{"compound": "free-standing Hf0.5Zr0.5O2 slab (parent phase: polar orthorhombic Pca21, orientation: (100), cation layers: 6)", "system": "c as polar axis, alternating Hf and Zr planes, 1×2 cell, no passivation, 2 Ga for Hf with 1 O vacancy per cell of 51 Å², dopants in the sub-surface cation layer at the face lower in vacuum level before doping", "method": "r²SCAN on r²SCAN+rVV10 geometries", "remark": "the same calculation in r2SCAN+rVV10 missed its lab check; the doped film is only metastable; the doped film is only metastable with the dopants in the middle", "segregation energy of Ga from the film's middle, negative if favorable [eV per Ga]": -0.547}